Simulation summary

| formula | symmetry | case | theory | remark | result | experimental value |
|---|---|---|---|---|---|---|
| L12 VPt3 | - | - | DFT-r2SCAN | - | electronic density of states near the Fermi level (within about 0.4 eV) 0.877 states/eV per atom; spin polarization P close to the Fermi level 58.48 %; maximum local spin moment 1.736 μB | VPt3 (phase not stated): ordered moment 1 μB (for V, 1.7 K, atomically ordered) |
| As1 La1 Pt1 | P63/mmc, no. 194 | Pb_As center, 1 in 12 | HISS | - | electronic density of states near the Fermi level (within about 0.4 eV) 0.152 states/eV per atom | - |
| niobium monosulfide | P-3m1, no. 164 | Pb_Nb center, 1 in 18 | WC | - | electronic density of states near the Fermi level (within about 0.4 eV) 0.590 states/eV per atom | - |
| Mg1 Rh6 W1 | P4/mmm, no. 123 | neutral V_Rh center (site 1 of 2), 32-atom cell | DFT-r2SCAN | - | electronic density of states near the Fermi level (within about 0.4 eV) 0.833 states/eV per atom | - |
| Ag7 Sn1 | Fm-3m, no. 225 | neutral Ag_i center, 32-atom cell | DFT-r2SCAN | doubtful | electronic density of states near the Fermi level (within about 0.4 eV) 0.284 states/eV per atom | - |
| Ba3In2Sn3 | P21/m | Bi substituting for Sn (9-fold site), 1 in 12 | GAM | - | electronic density of states near the Fermi level (within about 0.4 eV) 0.569 states/eV per atom | - |
| As1 Ni1 Zn1 | F-43m, no. 216 | Mg_Zn center, 1 in 8 | DFT-HSE06 | - | electronic density of states near the Fermi level (within about 0.4 eV) 0.344 states/eV per atom | - |
| C1 Hf2 Mg1 | P63/mmc, no. 194 | Cd_Mg center, 1 in 8 | DFT-PBEsol | - | electronic density of states near the Fermi level (within about 0.4 eV) 0.637 states/eV per atom | - |
| Mo1 N4 Nb2 Zr1 | P3m1, no. 156 | - | AM05 | - | electronic density of states near the Fermi level (within about 0.4 eV) 0.371 states/eV per atom | - |
| Ga4 Ir1 La2 Pt3 | C222, no. 21 | Pb_Ga center (site 2 of 3), 1 in 12 | rev-vdW-DF2 | - | electronic density of states near the Fermi level (within about 0.4 eV) 0.541 states/eV per atom | - |
| Hf1 N5 V2 Zr2 | R-3m, no. 166 | neutral v_N center (next to 3 V and 3 Zr), 40-atom cell | DFT-r2SCAN | - | electronic density of states near the Fermi level (within about 0.4 eV) 0.496 states/eV per atom; spin polarization P close to the Fermi level 43.28 %; total spin magnetic moment of the cell 14.35 μB; maximum local spin moment 1.718 μB | - |
| Ba2 Mg1 Sr1 | P4/mmm, no. 123 | - | DFT-PBEsol | - | electronic density of states near the Fermi level (within about 0.4 eV) 1.301 states/eV per atom | - |